Computed values

AsPd4 in #114
functional: r2SCAN
α_sol (flat surface): 39 %
LSPR quality factor −ε′/ε″ (λ = 532 nm): 0.35
reflectivity R(λ = 532 nm): 57 %
visible light transmittance of a film 10 nm thick: 27 %
ΔR between polarizations at 532 nm: 2 points

HgLi2Na6 in #129
functional: r2SCAN
α_sol (flat surface): 9 %
LSPR quality factor −ε′/ε″ (λ = 555 nm): 5.58
reflectivity R(λ = 555 nm): 89 %
visible light transmittance of a film 10 nm thick: 70 %
ΔR between polarizations at 555 nm: 7 points
plasma frequency anisotropy ω_p,mid/ω_p,max along the principal axes: 1